| formula | system | functional | remark | E_def(surface) [eV] | adsorbate contribution to the deformation energy [eV] | interaction term of the adsorption energy, with adsorbate and surface in their deformed geometries [eV] | change in nonlocal dispersion energy on adsorption [eV] |
|---|---|---|---|---|---|---|---|
| SiMe3(NHSiMe3) adsorbed on amorphous HfO2 with 6.7 F per nm² | non-dissociative adsorption, θ = 0.84 nm⁻² | r²SCAN+rVV10 | one small patch, and a learned potential made the glass; the surface is metastable, as it has a lower form | 0.29 | 0.56 | -2.41 | -0.69 |